Simulation summary

CmCl5 [P-1] was studied in r²SCAN+rVV10, where its electron effective mass along an axis tilted 10 degrees from [1−11] equals 2.5 mₑ and its electron effective mass m_e* at 27° from a equals 14 mₑ. Within r²SCAN+U, PbCdMn2F8 [Cmmm] is found to have an electron effective mass m_e* along the c direction of 0.74 mₑ, a m_e* along a of 0.80 mₑ and an effective mass of electrons along the crystallographic b axis of 0.86 mₑ. Na7BiO6 [C2/m] was studied in r2SCAN, where its effective mass of electrons along the crystallographic b axis equals 0.39 mₑ, its effective mass of electrons at an angle of 15° to the normal of the (100) plane equals 0.43 mₑ and its electron mass 15° off the c-axis equals 0.46 mₑ. CaPb4Se5 [I4/mmm] was studied in r²SCAN+rVV10, where its electron effective mass in the ab plane equals 0.17 mₑ and its electron effective mass m_e* along the c direction equals 0.42 mₑ. V4Mo2O13 [P1] was studied in r²SCAN+U, where its m_e* at 41° from the (010) plane normal equals 2.4 mₑ, its m_e* (14° from c*) equals 13 mₑ and its electron effective mass m_e* at 41° from a equals 18 mₑ. KCuSe [P63/mmc] was studied in r2SCAN, where its electron effective mass in the ab plane equals 0.10 mₑ and its electron effective mass m_e* along the c direction equals 0.46 mₑ. Ba4OF6 [P42/nmc] was studied in r2SCAN, where its electron effective mass in the ab plane equals 0.62 mₑ and its electron effective mass m_e* along the c direction equals 0.56 mₑ. KTlSe [P21/m] was studied in r²SCAN+rVV10, where its effective mass of electrons along the crystallographic b axis equals 0.35 mₑ, its electron effective mass along an axis tilted 17 degrees from [101] equals 0.36 mₑ and its electron effective mass along an axis tilted 4 degrees from [10−1] equals 0.70 mₑ. Within r2SCAN, Y2O2Se [I4/mmm] is found to have an electron effective mass in the ab plane of 1.9 mₑ. Within r²SCAN+rVV10, C5H4ClNO [Fdd2] is found to have an electron effective mass m_e* along the c direction of 1.9 mₑ and a m_e* along a of 1.9 mₑ. C9H7BrCl3N3 [P21] was studied in r²SCAN+rVV10, where its m_e* along a equals 1.1 mₑ, its effective mass of electrons along the crystallographic b axis equals 6.0 mₑ and its effective electron mass along c* equals 20 mₑ. LaCeAg2O2Se2 [P4mm] was studied in r2SCAN, where its electron effective mass in the ab plane equals 0.30 mₑ and its electron effective mass m_e* along the c direction equals 0.37 mₑ.